{"compound": "C18H20Cl6N2O2Pt", "space_group": "P-1", "method": "r²SCAN+rVV10", "elastic constant C45 [GPa]": 3.4, "elastic constant C46 [GPa]": -0.3, "elastic constant C56 [GPa]": -0.5}
{"compound": "TiSnSe3", "space_group": "Pnma", "method": "r²SCAN+rVV10", "energy offset between the first and second valence bands [eV]": 0.07}
{"compound": "Sr2CaSn9", "space_group": "P4/mmm", "method": "r2SCAN meta-GGA", "average net Bader charge per Sr atom [e]": 1.28, "average net Bader charge per Ca atom [e]": 1.33, "average net Bader charge per Sn atom [e]": -0.43}
{"compound": "CaMg2MnH8", "space_group": "P-3m1", "method": "r2SCAN meta-GGA", "mean atoms-in-molecules (AIM) basin volume for Ca [Å3]": 13.9, "mean atoms-in-molecules (AIM) basin volume for Mg [Å3]": 5.5, "mean atoms-in-molecules (AIM) basin volume for Mn [Å3]": 11.3, "mean atoms-in-molecules (AIM) basin volume for H [Å3]": 9.1}
{"compound": "VOF2", "space_group": "P1", "method": "r²SCAN+U", "mean atoms-in-molecules (AIM) basin volume for V [Å3]": 7.1, "mean atoms-in-molecules (AIM) basin volume for O [Å3]": 14.9, "mean atoms-in-molecules (AIM) basin volume for F [Å3]": 13.7}
{"compound": "TlAgBaF6", "space_group": "P312", "method": "r2SCAN meta-GGA", "energy above hull (E_hull) [meV per atom]": 78, "E_coh [eV per atom]": 3.88, "mass density [g/cc]": 5.41, "ΔEf with SOC [eV per atom]": -2.500}
{"compound": "Rb2LiVS4", "space_group": "Fddd", "method": "r²SCAN + SOC", "valence-band spin splitting [meV]": 0.00, "VB spin-splitting coefficient α [eV Å]": 0.00, "spin splitting of the conduction band [meV]": 0.00, "conduction band spin splitting parameter αc [eV Å]": 0.00}
{"compound": "PtCuIn4", "space_group": "P4/mmm", "method": "r2SCAN meta-GGA", "formation energy [eV per atom]": -0.3}
{"compound": "Sr2Pd6Sb3", "space_group": "P-62m", "method": "r2SCAN meta-GGA", "Sb quadrupolar coupling magnitude [MHz]": 55.3, "max. NQR freq. (Sb) [MHz]": 16.3}
{"compound": "Sr2Pt6BAs", "space_group": "I4mm", "method": "r2SCAN meta-GGA", "ε2 at 0.5 eV excluding the intraband (Drude) term": 33, "ε2 at 0.75 eV excluding the intraband (Drude) term": 36, "ε2 at 1 eV excluding the intraband (Drude) term": 27, "ε2 at 1.25 eV excluding the intraband (Drude) term": 27, "ε2 at 1.5 eV excluding the intraband (Drude) term": 28, "ε2 at 2 eV excluding the intraband (Drude) term": 23}
{"compound": "BaLaBiFeO6", "space_group": "Cm", "method": "r²SCAN+U", "normalized volume derivative of the magnetic moment, (V/M)(dM/dV)": 0.11, "bulk modulus under hydrostatic loading [GPa]": 139}
{"compound": "Li3Co9O16", "space_group": "P1", "method": "r²SCAN+U", "Co 3d orbital occupancy per atom": 7.1, "normalized first moment of the occupied Co 3d projected density of states about the VBM [eV]": -2.80, "O 2p orbital occupancy per atom": 5.0, "normalized first moment of the occupied O 2p projected density of states about the VBM [eV]": -3.66}